First-principles data

Task: estimate the HISS result for B6Nb2Y (10-10) (P6/mmm) (d_slab = 14.1 Å).
Answer: work function 5.30 eV

Q: What does PBEsol0 give for double perovskite CoFeLa2O6 (R-3)?
A: The calculated largest spacing between adjacent energy levels near the Fermi level is 3.660 eV, the calculated energy separation between the highest filled and lowest empty states is 3.660 eV and the maximum local spin moment is 4.127 Bohr magnetons.

Task: estimate the vdW-DF-C09 result for Ta_V in 2H-S2V (1 out of 8).
Answer: DOS within ~0.4 eV of E_F 0.622 states/eV per atom, near-E_F spin polarization -8.57 %, total magnetic moment per cell 4.25 Bohr magnetons and maximum local spin moment 0.599 Bohr magnetons

Task: estimate the hybrid DFT (HSE06) result for InNb8 (I4/mmm).
Answer: calculated band gap E_g 0.00 eV

Task: estimate the SevenNet-l3i5 (machine-learned potential) result for Zn2Hg2S3Se (Pm).
Answer: θ_D^el 199.7 K

Task: estimate the MEAM (force field) result for TiV5 (C2/m).
Answer: K_0 149 GPa

Q: What does TASK give for As_Ge in GeNi2PY (I4mm) (1 out of 5)?
A: The DOS within ~0.4 eV of E_F is 0.434 states/eV per atom.

Q: What does DFT (r2SCAN) give for La2PdZn (P21/m)?
A: The DOS within ~0.2 eV of E_F is 0.837 states/eV per atom.

Q: What does hybrid DFT (HSE06) give for NbRu6Ti5 (Immm) (remark: doubtful: it includes the strain energy of another functional's geometry)?
A: The ΔE_f is -0.91 eV per atom.

Task: estimate the SevenNet-l3i5 (machine-learned potential) result for SrTa4O11 (P6322).
Answer: ΔE_f -2.96 eV per atom

Task: estimate the MS0 result for Zr_Bi (site 3 of 3) in Bi3InTe6 (Cm) (1 out of 9) (remark: doubtful).
Answer: total magnetic moment per cell 0.953 Bohr magnetons

Task: estimate the hybrid DFT (HSE06) result for AgCu3Nb4O12 (P1) (remark: doubtful: it includes the strain energy of another functional's geometry).
Answer: alloy formation enthalpy from the P21/c parent compounds CuNbO3 and AgNbO3 16.37 meV per atom

Task: estimate the DFT (r2SCAN) result for GeHfO8Ti2 (Cmmm).
Answer: mean atomic volume 10.7 Å^3/atom

Q: What does DFT-PBEsol give for B2MoNi (001) (Pnma) (d_slab = 13.4 Å)?
A: The work function is 4.66 eV.

Q: What does DFT-PBEsol give for AlBi2Ga (110) (I-42d) (d_slab = 6.7 Å) (remark: doubtful)?
A: The work function is 4.50 eV.

Task: estimate the hybrid DFT (HSE06) result for CCrGaTa (11-20) (P-3m1) (d_slab = 6.0 Å) (remark: doubtful: it includes the strain energy of another functional's geometry).
Answer: E_surf 1.64 J m-2

Q: What does hybrid DFT (HSE06) give for the (010) surface of MgIrP (P21/c) (7.7 Å film)?
A: The calculated band gap E_g is 0.00 eV.

Q: What does BEEF-vdW give for the (010) surface of Zn4SSe3 (Cm) (9.8 Å film)?
A: The E_vac − E_VBM is 6.03 eV.

Task: estimate the EAM (force field) result for AlFeNi4 (C2/m).
Answer: mean atomic volume 11.7 Å^3/atom

Q: What does DFT (LDA) give for Cd substituting for Mg in MgRhPdZn (F-43m) (1 in 8)?
A: The substitution energy E_sub is 0.93 eV.

Q: What does hybrid DFT (HSE06) give for ideal beta-cristobalite O2Si?
A: The electron effective mass m* is 0.60 m_0.
Experiment gives O2Si (amorphous) an electron mass of 0.5 m_e (film, tunnelling effective mass, thermally grown thin oxide, Fowler-Nordheim tunnelling).

Q: What does DFT (LDA) give for Sb_S (site 3 of 3) in CdMgSSe (P3m1) (1 out of 9)?
A: The total magnetic moment per cell is 1 Bohr magnetons and the maximum local spin moment is 0.222 Bohr magnetons.

Task: estimate the SOGGA result for TaTi3 (100) (Imm2) (d_slab = 8.4 Å).
Answer: work function 3.45 eV

Task: estimate the r2SCAN+D3(BJ)-ATM result for As2CdSr2 (100) (Cmc21) (d_slab = 8.8 Å).
Answer: calculated smallest direct gap 0.739 eV